| Compound | Symmetry | Functional | Smallest separation between any niobium atom and another atom [Å] |
|---|---|---|---|
| NbO₂ | C2/m | r2SCAN | 1.776 |